Simulation summary

r2SCAN gives the point defect Cd$_{In}$ (site 4 of 4) in tetragonal Ca$_{2}$LaIn$_{9}$ (P4/mmm, no. 123) (1-in-18 replacement) a lattice parameter along the a axis of 4.717 angstrom, a cell length c of 14.05 angstrom, an avg. dopant–NN distance (12 neighbors) of 3.324 angstrom and a relative variation of the volume per atom of -0.299 %.